tetragonal potassium lanthanum niobium oxide K₂LaNb₅O₁₅ (P4/mbm, no. 127) ((001)-plane biaxial strain: -2.4%) was studied in BEEF-vdW (remark: doubtful), where its hole mass (harmonic mean over directions) equals 2.479 m_e. Within PBEsol, tetragonal calcium gallium telluride CaGa₂Te₄ (P4̄2m, no. 111) (remark: doubtful) is found to have a hole mass (harmonic mean over directions) of 0.848 m_e. rhombohedral MgScInSiO₆ (R3, no. 146) (in the unit cell of MgAlInSiO₆) was studied in r²SCAN (remark: doubtful), where its hole mass (harmonic mean over directions) equals 2.874 m_e. Within r²SCAN, Cd2Al3GaTe8 (C2) is found to have a hole mass (harmonic mean over directions) of 0.356 m_e.